Computed values

formula	space group	case	theory	remark	specific surface energy [J/m^2]
tetragonal AuBr3Cs	-	(1 0 0) surface plane, 4.0 Å film	GGA-PBE	-	0.09
orthorhombic intermetallic TiW$_2$	Fmmm, no. 69	(100) face, t$_{film}$ = 9.5 Å	GGA-PBEsol	doubtful: it includes the strain energy of another functional's geometry	3.37